First-principles data

With r²SCAN, we obtain for the defect chalcopyrite HgGa2S4 (101) surface [I-4] a γ_surf of 0.45 J m-2.
Calculations on the Ba3 In2 O6 (001) surface [I4/mmm] with r²SCAN yield a γ_surf of 0.67 J m-2.
Calculations on the Ag16 Bi1 In15 S16 Se16 (021) surface [C2] with r²SCAN yield a γ_surf of 0.39 J m-2.
With r²SCAN, we obtain for the Hf1 Zn1 (110) surface [Pm-3m] a γ_surf of 1.95 J m-2.
Calculations on the (111) surface of TlHgCl3 [Pnma] with r2SCAN+rVV10 yield a γ_surf of 0.27 J m-2.
Calculations on the (11-23) surface of As3Se4 [R-3m] with r2SCAN+D4 yield a γ_surf of 0.10 J m-2.
With r2SCAN+rVV10, we obtain for the Pb1 S2 Y4 (131) surface [Cmcm] a γ_surf of 1.08 J m-2.
Calculations on the (331) surface of MnPtZn2 [Fm-3m] with r²SCAN yield a γ_surf of 1.45 J m-2.